Calculated properties

Crystal & Symmetry & System & Theory & Calculated min. direct gap [eV] \\
\hline
monoclinic SnGeSb2Te5 & Cm & (010) facet, film thickness 12.4 Å & MS2 & 0.594 \\